First-principles data

Formula  Symmetry  Method  Shear modulus G [GPa]  Young's modulus (Y) [GPa]
PtLuGe  Pnma  r2SCAN  59  156
EuMoO4  I41/a  r2SCAN+U  39  101
Ni6H  P-3m1  r2SCAN  93  243
BiLa3O6  P21/c  r2SCAN  24  62
LaCsS2  R-3m  r2SCAN  22  55
CuBiTe2  P3m1  r2SCAN+rVV10  22  59
Cr2Ba3O8  R-3m  r2SCAN  35  91
Pt8Co  I4/mmm  r2SCAN  87  235
Sc5BSe4  I4/m  r2SCAN+rVV10  60  147
Ag5YSr2Se6  C2/m  r2SCAN  17  47
Zr4Sc5N10  C2/m  r2SCAN  151  367
Pt8Zn  I4/mmm  r2SCAN  79  214